1. 21H-silicon carbide (#156), biaxial ε_∥ = +2%, (0001) plane: DD-r2SCANH calculated E_gap 2.7 eV; vs measured: unstrained SiC (6H, P63mc): band gap 3.0 eV (298 K)
2. Sr2PtZn3Ga4 (#115): HISS calculated E_gap 0.0 eV
3. CdZn2STe2 (C222): DFT-HSE06 calculated E_gap 0.7 eV
4. Hf2GeSiO8 (#10), at the lattice parameters of Hf2SnSiO8: DFT-HSE06 calculated E_gap 3.1 eV